LaIBr (space group P21/m) by rVV10 -> atomic volume 37.1 Å3/atom
Ba4Cd2As3P (space group Cm) by GGA-PBEsol -> atomic volume 31.3 Å3/atom